DFT results

PET-OMat-S (machine-learned potential) gives Sn2Cd2Se3Te in Pmmm a softest optical mode frequency at q = 0 (negative if unstable) of -38.39 1/cm.

PET-OMat-S (machine-learned potential) gives CuAu-I ordered GaInAs2 in P-4m2 (-0.5% biaxial strain in the (001) plane) a softest optical mode frequency at q = 0 (negative if unstable) of 51.99 1/cm.

DFT-PBEsol gives orthorhombic Al3 As2 Sb1 in Imm2, #44 a softest optical mode frequency at q = 0 (negative if unstable) of 70.92 1/cm.

PET-OMat-S (machine-learned potential) predicts that cubic ZnS ((001) in-plane biaxial strain of -2.4%) has a softest optical mode frequency at q = 0 (negative if unstable) of 269.4 1/cm.